DFT results

With r²SCAN, we obtain for hexagonal Hf5Si3C [P63/mcm, hexagonal] a volumetric mass density of 11.06 g cm⁻³, a formation energy with respect to competing phases of 27 meV atom⁻¹, an atomisation energy per atom of 6.81 eV atom⁻¹ and a D(E_F) of 0.51 per eV per atom. Calculations on inverse spinel copper ferrite [Imma, orthorhombic] with r²SCAN yield a volumetric mass density of 5.30 g cm⁻³ and an atomisation energy per atom of 4.79 eV atom⁻¹. In experiments on CuFe2O4 (spinel), the density is 5.35 g/cm³ (X-ray density). Calculations on LiPF6 [P42/mcm] with r²SCAN yield a volumetric mass density of 3.04 g cm⁻³, a formation energy with respect to competing phases of 82 meV atom⁻¹ and an atomisation energy per atom of 4.16 eV atom⁻¹. Experiment gives LiPF6 (R-3) a density of 2.84 g/cm³. Calculations on orthorhombic Sc-Mg-Ni compound ScMg2Ni [Cmcm, orthorhombic] with PBE yield a volumetric mass density of 3.28 g cm⁻³, a formation energy with respect to competing phases of 44 meV atom⁻¹, an atomisation energy per atom of 3.18 eV atom⁻¹ and a D(E_F) of 0.76 per eV per atom. Calculations on trigonal CaMnZnSb2 (calcium manganese zinc antimonide) [P-3m1, trigonal] with r²SCAN yield a volumetric mass density of 5.17 g cm⁻³, a formation energy with respect to competing phases of 2 meV atom⁻¹, an atomisation energy per atom of 2.98 eV atom⁻¹ and a D(E_F) of 0.01 per eV per atom. Calculations on Na3Ca2WO6 [C2/m] with r2SCAN+U yield a volumetric mass density of 4.68 g cm⁻³ and a formation energy with respect to competing phases of 30 meV atom⁻¹. With r2SCAN+rVV10, we obtain for LiAlTe2 [Pna21] a volumetric mass density of 4.03 g cm⁻³, a formation energy with respect to competing phases of -52 meV atom⁻¹ and an atomisation energy per atom of 3.42 eV atom⁻¹. With r²SCAN, we obtain for triclinic Pr8Si4O17N2 [P1, triclinic] a volumetric mass density of 5.66 g cm⁻³. With PBE, we obtain for TaNiB [Pnma] a volumetric mass density of 12.55 g cm⁻³, a formation energy with respect to competing phases of -21 meV atom⁻¹, an atomisation energy per atom of 7.01 eV atom⁻¹ and a D(E_F) of 0.10 per eV per atom. With PBE+U, we obtain for orthorhombic LiMnFeO3 (lithium manganese iron oxide) [C222, orthorhombic] a volumetric mass density of 3.77 g cm⁻³. Calculations on triclinic CaCdB2O5 [P1, triclinic] with r²SCAN yield a volumetric mass density of 4.06 g cm⁻³, a formation energy with respect to competing phases of 21 meV atom⁻¹ and an atomisation energy per atom of 5.85 eV atom⁻¹. Calculations on tetragonal Eu3SiO5 [I4/mcm, tetragonal] with r²SCAN yield a volumetric mass density of 7.52 g cm⁻³ and an atomisation energy per atom of 5.98 eV atom⁻¹.